DFT results

We ran r2SCAN+rVV10 on a free-standing (011) slab of polar orthorhombic (Pca21) HfO2 with 8 cation layers (polar c axis, 1 O replaced by N on the positive surface and as many H⁺ adsorbed on the negative surface per 37 Å² cell) (remark: not checked against measurements) and found that its average bond length d_avg in cation layer 7 counted from the face on the positive side of the polarization is 2.137 Å and its average bond length d_avg in cation layer 8 counted from the face on the positive side of the polarization is 2.080 Å.
When a free-standing (101) slab of polar orthorhombic (Pca21) Hf0.5Zr0.5O2 with 8 cation layers (polarization along c, alternating Hf and Zr planes, 1 F⁻ adsorbed on the positive surface and as many O replaced by F on the negative surface per 37 Å² cell) is calculated with r2SCAN+rVV10 (remark: not checked against measurements), the average bond length d_avg in cation layer 7 counted from the face on the positive side of the polarization is 2.137 Å and the average bond length d_avg in cation layer 8 counted from the face on the positive side of the polarization is 2.055 Å.
When a free-standing (111) slab of polar orthorhombic (Pca21) ZrO2 with 10 cation layers (P_s along c, 1 × (OH⁻ on the + face, H⁺ on the − face) adsorbed per cell of area 46 Å²) is calculated with r2SCAN+rVV10 (remark: not checked against measurements), the average bond length d_avg in cation layer 7 counted from the face on the positive side of the polarization is 2.148 Å, the average bond length d_avg in cation layer 8 counted from the face on the positive side of the polarization is 2.147 Å, the average bond length d_avg in cation layer 9 counted from the face on the positive side of the polarization is 2.147 Å and the average bond length d_avg in cation layer 10 counted from the face on the positive side of the polarization is 2.125 Å.
We ran r2SCAN+rVV10 on an unsupported (11-20) nanosheet of 10 cation layers taken from the wurtzite polymorph of ZnO (P6_3mc) (2 H2O adsorbed on each surface per 29 Å² cell) (remark: not checked against measurements; sensitive to the arrangement of H) and found that its mean nearest-neighbor cation–anion distance in cation layer 7 from the face with higher E_vac is 1.969 Å, its mean nearest-neighbor cation–anion distance in cation layer 8 from the face with higher E_vac is 1.969 Å, its mean nearest-neighbor cation–anion distance in cation layer 9 from the face with higher E_vac is 1.972 Å and its mean nearest-neighbor cation–anion distance in cation layer 10 from the face with higher E_vac is 1.975 Å.
When an unsupported 10-cation-layer slab model of the rutile (P42/mnm) TiO2 (001) surface (12 adsorbed H2O per face in a 2×2 cell (84 Å²)) is calculated with r2SCAN+rVV10 (remark: not checked against measurements; some molecules are loosely bound and turn easily; sensitive to the arrangement of H), the mean nearest-neighbor cation–anion distance in cation layer 7 from the face with higher E_vac is 1.953 Å, the mean nearest-neighbor cation–anion distance in cation layer 8 from the face with higher E_vac is 1.951 Å, the mean nearest-neighbor cation–anion distance in cation layer 9 from the face with higher E_vac is 1.947 Å and the mean nearest-neighbor cation–anion distance in cation layer 10 from the face with higher E_vac is 1.936 Å.
We ran r2SCAN+rVV10 on a free-standing (110) film of 16 cation layers cut from zinc blende (F-43m) GaN (indexed on a 4.5 × 4.5 × 4.5 Å cell, bare) (remark: not checked against measurements) and found that its average bond distance in metal layer 7 counting inward from the surface (mean of top and bottom) is 1.948 Å and its average bond distance in metal layer 8 counting inward from the surface (mean of top and bottom) is 1.948 Å.
We ran r2SCAN+rVV10 on a freestanding (100)-oriented film of rocksalt MgO (Fm-3m, 8 cation layers thick) (4 adsorbed HF per face in a 2×2 cell (35 Å²)) (remark: not checked against measurements; it may have no barrier to the lower form; sensitive to the arrangement of H; only metastable) and found that its mean nearest-neighbor cation–anion distance in cation layer 7 from the face with higher E_vac is 2.088 Å and its mean nearest-neighbor cation–anion distance in cation layer 8 from the face with higher E_vac is 2.040 Å.
We ran r2SCAN+rVV10 on a free-standing α-Al2O3(0001) thin film (corundum, R-3c, 8 cation layers) (2 adsorbed HF per face per 20 Å² surface unit cell, indices based on a 4.8 × 4.8 × 13.0 Å unit cell) (remark: not checked against measurements; sensitive to the arrangement of H) and found that its mean nearest-neighbor cation–anion distance in cation layer 7 from the face with higher E_vac is 1.901 Å and its mean nearest-neighbor cation–anion distance in cation layer 8 from the face with higher E_vac is 1.827 Å.